DFT results

[r2SCAN meta-GGA] PbInGaF6 (space group P312): electron mass (in the ab plane) = 4.7 m_e, electron mass (along c) = 0.86 m_e